Calculated properties

PuMn$_2$Sr$_3$O$_9$ (#164) by r2SCAN+U -> number of 2p electrons per oxygen atom in filled states 5.0, occupied O 2p band centre relative to the VBM -3.05 eV
Cr2CoNi (Pmmm) by DFT (r2SCAN) -> number of 3d electrons per chromium atom in filled states 5.1, mean energy of the filled chromium 3d states measured from the Fermi level -2.07 eV, number of 3d electrons per cobalt atom in filled states 7.8, mean energy of the filled cobalt 3d states measured from the Fermi level -1.83 eV, number of 3d electrons per nickel atom in filled states 8.8, mean energy of the filled nickel 3d states measured from the Fermi level -2.22 eV
AcNiOsO6 (P312) by r2SCAN+U -> number of 3d electrons per nickel atom in filled states 8.2, occupied Ni 3d band centre relative to the VBM -3.24 eV, number of 6d electrons per actinium atom in filled states 0.9, occupied Ac 6d band centre relative to the VBM -4.33 eV, number of 5f electrons per actinium atom in filled states 0.4, occupied Ac 5f band centre relative to the VBM -3.71 eV
SrPdPtAl2 (P4/nmm) by DFT (r2SCAN) -> number of 4d electrons per palladium atom in filled states 9.4, mean energy of the filled palladium 4d states measured from the Fermi level -3.61 eV, number of 5d electrons per platinum atom in filled states 9.2, mean energy of the filled platinum 5d states measured from the Fermi level -3.74 eV, number of 3p electrons per aluminum atom in filled states 2.2, mean energy of the filled aluminum 3p states measured from the Fermi level -3.03 eV
ScTl$_2$Cl$_5$ (#63) by r2SCAN+rVV10 -> number of 6s electrons per thallium atom in filled states 1.9, occupied Tl 6s band centre relative to the VBM -3.27 eV, number of 6p electrons per thallium atom in filled states 0.7, number of 3d electrons per scandium atom in filled states 1.5, number of 3p electrons per chlorine atom in filled states 5.5, occupied Cl 3p band centre relative to the VBM -2.13 eV
Ce2Rh3Bi5 (Cmc21) by DFT (r2SCAN) -> number of 5d electrons per cerium atom in filled states 2.1, mean energy of the filled cerium 5d states measured from the Fermi level -2.80 eV, number of 4f electrons per cerium atom in filled states 1.2, mean energy of the filled cerium 4f states measured from the Fermi level -0.60 eV, number of 4d electrons per rhodium atom in filled states 8.5, mean energy of the filled rhodium 4d states measured from the Fermi level -2.50 eV
K4CaU3O12 (Im-3m) by DFT (r2SCAN) -> number of 3p electrons per potassium atom in filled states 6.0, occupied K 3p band centre relative to the VBM -11.85 eV, number of 6d electrons per uranium atom in filled states 1.8, occupied U 6d band centre relative to the VBM -2.97 eV, number of 5f electrons per uranium atom in filled states 2.5, occupied U 5f band centre relative to the VBM -1.70 eV
Hf$_2$Sc$_6$Y (#187) by DFT (r2SCAN) -> number of 4d electrons per yttrium atom in filled states 2.3, mean energy of the filled yttrium 4d states measured from the Fermi level -1.19 eV, number of 3d electrons per scandium atom in filled states 1.8, mean energy of the filled scandium 3d states measured from the Fermi level -0.94 eV, number of 5d electrons per hafnium atom in filled states 3.1, mean energy of the filled hafnium 5d states measured from the Fermi level -1.25 eV
Tm2CdGe2 (P4/mbm) by DFT (r2SCAN) -> number of 5d electrons per thulium atom in filled states 2.3, mean energy of the filled thulium 5d states measured from the Fermi level -2.58 eV, number of 4d electrons per cadmium atom in filled states 9.9, mean energy of the filled cadmium 4d states measured from the Fermi level -9.32 eV, number of 4s electrons per germanium atom in filled states 1.3, mean energy of the filled germanium 4s states measured from the Fermi level -9.14 eV
NpCrOSe$_2$ (#12) by DFT (r2SCAN) -> number of 2p electrons per oxygen atom in filled states 4.8, mean energy of the filled oxygen 2p states measured from the Fermi level -4.99 eV, number of 4p electrons per selenium atom in filled states 4.5, mean energy of the filled selenium 4p states measured from the Fermi level -3.46 eV
Pb2BiAuTe2S3 (Pmmn) by r2SCAN+rVV10 -> number of 6s electrons per lead atom in filled states 1.9, mean energy of the filled lead 6s states measured from the Fermi level -7.68 eV, number of 6p electrons per lead atom in filled states 1.6, number of 6s electrons per bismuth atom in filled states 1.9, mean energy of the filled bismuth 6s states measured from the Fermi level -10.93 eV, number of 6p electrons per bismuth atom in filled states 2.2
LiEu2Si3 (C2/m) by DFT (r2SCAN) -> number of 5d electrons per europium atom in filled states 1.8, mean energy of the filled europium 5d states measured from the Fermi level -2.63 eV, number of 4f electrons per europium atom in filled states 6.8, mean energy of the filled europium 4f states measured from the Fermi level -0.34 eV, number of 3p electrons per silicon atom in filled states 3.0, mean energy of the filled silicon 3p states measured from the Fermi level -2.70 eV
Ni$_5$Mg$_7$Ca (#44) by DFT (r2SCAN) -> number of 3d electrons per nickel atom in filled states 9.1, mean energy of the filled nickel 3d states measured from the Fermi level -1.51 eV
NpNaK$_2$O$_5$ (#71) by DFT (r2SCAN) -> number of 2p electrons per oxygen atom in filled states 4.6, occupied O 2p band centre relative to the VBM -2.13 eV
In$_2$Zn$_2$Au$_4$Ba$_3$ (#164) by DFT (r2SCAN) -> number of 5s electrons per indium atom in filled states 1.5, mean energy of the filled indium 5s states measured from the Fermi level -5.13 eV, number of 5p electrons per indium atom in filled states 2.1, mean energy of the filled indium 5p states measured from the Fermi level -2.82 eV
RhKHF$_6$ (#1) by DFT (r2SCAN) -> number of 2p electrons per fluorine atom in filled states 5.5, occupied F 2p band centre relative to the VBM -3.88 eV